Calculated properties

Ga-Zn-O in the amorphous phase (Ga:Zn at. ratio 1:1), metal atom (of those within 4 Å) whose 1s level changes most at interstitial H (charge +1); r²SCAN ΔSCF (remark: not checked against measurements; a learned potential made the glass; some sites include a lasting rearrangement of the glass); 1σ spread of the Ga 2p core-level binding-energy shift over 18 sites where that atom is Ga: 0.29 eV; 1σ spread of the Zn 2p core-level binding-energy shift over 14 sites where that atom is Zn: 0.38 eV